Al at the Σ3 (110) twist grain boundary in bcc Mo, one solute atom per 0.84 nm²
functional: DFT (r2SCAN)
remark: only its sign was checked against measurements
Rice-Wang change in cleavage work per impurity atom (negative when embrittling), impurity at its minimum-energy site on either cleaved surface: -0.80 eV
change in the Griffith work of interfacial separation due to the solute (most stable site on either fracture surface): -0.15 J/m²

Al at the (21-31) twin boundary in hcp Ru, one solute atom per 0.93 nm²
functional: DFT-PBEsol
remark: only its sign in r2SCAN was checked against measurements
Rice-Wang change in cleavage work per impurity atom (negative when embrittling), impurity at its minimum-energy site on either cleaved surface: -0.95 eV

silver at the asymmetric Σ9 (111)/(-1-15)[1-10] tilt boundary in face-centered cubic copper, solute coverage of one atom per 1.00 nm²
functional: DFT (r2SCAN)
remark: only its sign was checked against measurements
free-surface minus interface segregation energy per solute atom (Rice-Wang, negative = embrittling), with the solute at its as-cleaved surface site: -0.15 eV
change in work of separation per unit area (solute left in its as-cleaved position): -0.02 J/m²